[HSE] Mg2Al3CrS8 [R-3m, rhombohedral]: free path beyond which half of the heat is carried at 300 K by the Boltzmann equation in HSE06 = 89.4 nm, share of the heat-carrying phonons' scattering that is by four-phonon collisions at 300 K by the Boltzmann equation in HSE06 = 4.1 %
[r²SCAN] GeS2 [I-42d, tetragonal]: bulk modulus = 24 GPa [experimental value: GeS2 (amorphous): bulk modulus 13.5 GPa]
[Boltzmann equation in r2SCAN+D4] HgHfS2 [R-3m, rhombohedral]: mean width of the phonons, as a share of their frequency, in r2SCAN with dispersion forces at 300 K = 22.6 %
[r2SCAN+rVV10] BiHg2I2 [P-1]: volume = 36 Å³/atom